Nb6MoRu (space group Pmmm) by r²SCAN => density 9.182 g/cm³, mean distance to the nearest neighbour 2.794 Å
KScNb2O6 (space group I-42m) by vdW-DF-C09 => formation energy -2.9 eV/atom
CrPt4Ni3 (space group I4/mmm), -3.6% uniaxial strain along [001], other dimensions held by PBEsol => magnetic moment 0.4 μB/atom
ordered Sn0.75Ge0.25Se (space group R3m) by PET-MAD-S 1.6 (machine-learned potential) => formation energy -0.4 eV/atom
Mg2SnZnO4 (space group P2/m), at 16 GPa by HSE06 => onset of strong absorption (10 per μm) 1.755 eV, reflectance at 589 nm 26.49 %, refractive index at 589 nm 2.635, extinction coefficient at 589 nm 1.060, refractive index at 193 nm 2.010, extinction coefficient at 193 nm 1.130
PuSn2 (space group Cmmm) by PBEsol => volume 25 Å³/atom
Kr (space group P6_3/mmc), +2% uniaxial strain along [1-100] by r²SCAN+D3(BJ) => electron effective mass 0.47 m_e [expt.: unstrained Kr (solid, Fm-3m): electron mass 0.5 m_e (from Wannier series of methyl iodide impurity, impurity absorption spectra)]
USn (space group P6_3/mmc) by MACE-MPA-0 (machine-learned potential) => bulk modulus 79 GPa
LiNi5 (space group R32) by r²SCAN => volume 11 Å³/atom
Ga2AlN2P (space group Imm2), -0.5% biaxial strain in the (010) plane by HSE06 => onset of strong absorption (10 per μm) 3.906 eV, reflectance at 589 nm 20.37 %, refractive index at 589 nm 2.645, extinction coefficient at 589 nm 0.020, refractive index at 193 nm 2.976, extinction coefficient at 193 nm 1.899
TlRbLi2Te2 (space group P4mm) by PBEsol => density 5.171 g/cm³, mean distance to the nearest neighbour 3.004 Å, lattice constant a 4.773 Å, lattice constant c 7.879 Å, mean distance from the Tl site to its 14 nearest neighbours 3.747 Å
ordered Hf1.5Ti0.5O (space group C2/m) by r²SCAN => theoretical band gap 0.0 eV